Computed values

| Formula | Symmetry | Functional | Remark | Result |
|---|---|---|---|---|
| trigonal SrNa$_{2}$O$_{2}$ | P$\bar{3}$m1, trigonal | DFT-PBEsol | - | computed E$_{g}$ (direct) 2.706 eV |
| MgBiS2Br | C2/m | DFT (r2SCAN) | - | formation energy -1.14 eV per atom |
| orthorhombic ordered Sn$_{0.25}$Ge$_{0.125}$Si$_{0.625}$ | Cmm2, orthorhombic | DFT-PBEsol | - | volume 23.6 Å^3/atom |
| tetragonal SnAu$_{8}$ | I4/mmm, tetragonal | DFT (r2SCAN) | - | volume 18.1 Å^3/atom |
| orthorhombic WTi$_{5}$ | Cmmm, orthorhombic | optB88-vdW | doubtful: it includes the strain energy of another functional's geometry | formation energy 0.03 eV per atom |
| orthorhombic SnAgScS$_{3}$ | Cmc2$_{1}$, orthorhombic | DFT-PBEsol | - | volume 21.4 Å^3/atom |
| monoclinic GaGeTe | C2/m, monoclinic | hybrid DFT (HSE06) | - | computed E$_{g}$ (direct) 0.908 eV |
| InGaPSb | P2221 | DFT (r2SCAN) | - | D$_{calc}$ 5.149 g cm⁻³; avg. NN distance r$_{NN}$ 2.530 Å; unit-cell edge length a 6.019 Å; b 6.040 Å; lattice parameter c 5.985 Å; Sb-site bond length averaged over the 4 nearest neighbours 2.698 Å |
| BaSrAg2S2Se | Cm | vdW-DF3-opt2 | - | formation energy -1.30 eV per atom |
| tetragonal AgY$_{2}$ | I4/mcm, tetragonal | hybrid DFT (HSE06) | - | bulk modulus 52 GPa |
| hexagonal ordered Zr$_{0.5}$Ti$_{0.5}$N | P$\bar{6}$m2, hexagonal | DFT-PBEsol | - | volume 10.6 Å^3/atom |
| cubic Cs$_{3}$TeO$_{4}$F | P$\bar{4}$3m, cubic | r2SCAN+D4 | - | volume 25.9 Å^3/atom |